Calculated properties

Calculations on the (010) face of ordered NbAs0.5P0.5 [Imm2, #44] (d_slab = 5.1 Å) with PW91 yield a work function of 4.43 eV.